{"formula": "4H-silicon carbide", "case": "interstitial platinum, 4H polytype, charge -1, spin 1/2, about C1 symmetry, nucleus: Pt with 3 C at 2.01 to 2.30 Å and 5 Si at 2.13 to 2.60 Å, part of the defect, 2.13 Å from the atom with the most spin", "xc": "r2SCAN on HSE06 geometries", "remark": "transition-metal guests' couplings missed their lab check; in a test radical the isotropic part was over 25% off the all-electron value", "isotropic hfcc for ¹⁹⁵Pt [MHz]": -23.6, "axial component (A_∥ − A_iso)/2 of the ¹⁹⁵Pt hyperfine tensor [MHz]": 17.6}